Computed values

At the rev-vdW-DF2 level, the reaction Rh(EtCp)(chd)* → Rh(cyclo[CH2CHCHCHCHCH])(EtCp)* + H* on Rh(211) precovered with 11.2 H per nm² (1.78 nm² cell, chd: 1,3-cyclohexadiene) (remark: this method missed its lab check on clean surfaces' barriers; the barrier may be far too high, as the path may not begin at the reactant's lowest pose; only an estimate, as no saddle converged; further bonds break past the saddle) shows an activation barrier from the adsorbed reactant of 0.96 eV and an energy of the transition state relative to the gas-phase reactant of -1.90 eV.

At the optB88-vdW//rev-vdW-DF2 level, the surface reaction RuH2(PF3)4_ads → RuH2(PF3)3_ads + PF3_ads on Ru(0001) with an O precoverage of 7.5 × 10¹⁴ atoms/cm² (1.59 nm² surface supercell) (remark: the same calculation in rev-vdW-DF2 missed its lab check on clean surfaces' barriers; an adsorbed state may be short-lived; it may split as it lands; an earlier saddle may be higher; further bonds break past the saddle) shows an activation barrier from the adsorbed reactant of 0.21 eV.

At the RPBE//rev-vdW-DF2 level, the reaction O2* → 2 O* on Ir(111) precovered with 2.5 Me-amd per nm² (1.61 nm² cell, Me-amd: N,N'-dimethylacetamidinate) (remark: an adsorbed state may be short-lived) shows an activation barrier from the adsorbed reactant of 0.07 eV.